{"formula": "ordered CdS0.5Se0.25Te0.25", "sg": "P3m1, no. 156", "xc": "PET-MAD-S 1.6 (machine-learned potential)", "elastic constant C44 [GPa]": 13.44, "polycrystalline Poisson's ratio ν (Hill average)": 0.358, "polycrystalline P-wave velocity [km/s]": 3.682, "aggregate shear-wave velocity V_S [km/s]": 1.733, "Debye temperature (elastic) [K]": 190.2}
{"formula": "TiMn2Ga", "sg": "P4/mmm, no. 123", "xc": "MACE-MPA-0 (machine-learned potential)", "elastic constant C44 [GPa]": 99.60, "polycrystalline Poisson's ratio ν (Hill average)": 0.284, "polycrystalline P-wave velocity [km/s]": 5.348, "aggregate shear-wave velocity V_S [km/s]": 2.937, "Debye temperature (elastic) [K]": 409.8}
{"formula": "LaAlH6", "sg": "R-3m, no. 166", "xc": "PBEsol", "elastic constant C44 [GPa]": 9.06, "polycrystalline Poisson's ratio ν (Hill average)": 0.319}
{"formula": "Ta5W4Ru", "sg": "P4/mmm, no. 123", "xc": "PET-OMat-S (machine-learned potential)", "elastic constant C44 [GPa]": 73.92, "polycrystalline Poisson's ratio ν (Hill average)": 0.347, "polycrystalline P-wave velocity [km/s]": 4.516, "aggregate shear-wave velocity V_S [km/s]": 2.186, "Debye temperature (elastic) [K]": 285.2}
{"formula": "Mn3Ge", "sg": "Pm-3n, no. 223", "case": "on the lattice of Mo3Ge", "xc": "r²SCAN", "elastic constant C44 [GPa]": 30.69, "largest single-site spin moment (m_max) [μB]": 3.740, "polycrystalline Poisson's ratio ν (Hill average)": 0.266, "polycrystalline P-wave velocity [km/s]": 4.665, "aggregate shear-wave velocity V_S [km/s]": 2.635, "Debye temperature (elastic) [K]": 353.8, "measured": "unstrained Mn3Ge (D0_19, P63/mmc): ordered moment 2.4 μB (for Mn, 77 K, composition Mn3.4Ge)"}
{"formula": "RbKHgTe", "sg": "F-43m", "xc": "r²SCAN", "elastic constant C44 [GPa]": 11.08, "polycrystalline Poisson's ratio ν (Hill average)": 0.254, "polycrystalline P-wave velocity [km/s]": 2.398, "aggregate shear-wave velocity V_S [km/s]": 1.376, "Debye temperature (elastic) [K]": 135.4}
{"formula": "IrAl8", "sg": "I4/mmm, no. 139", "xc": "PET-OMat-S (machine-learned potential)", "remark": "doubtful: the cell is unstable against strain in DFT", "elastic constant C44 [GPa]": 16.76, "polycrystalline Poisson's ratio ν (Hill average)": 0.407}
{"formula": "Tl2AsBi", "sg": "I-42d, no. 122", "xc": "SevenNet-0 (machine-learned potential)", "elastic constant C44 [GPa]": 4.09, "polycrystalline Poisson's ratio ν (Hill average)": 0.450}